Simulation summary

1. Zn10Au4RhIr [Cmmm, #65]: PBEsol density of states within about 0.4 eV of the Fermi level 0.281 states/eV per atom, energy of mixing from IrAu2Zn5 and RhAu2Zn5 in the I4/mmm structure 0.055 meV/atom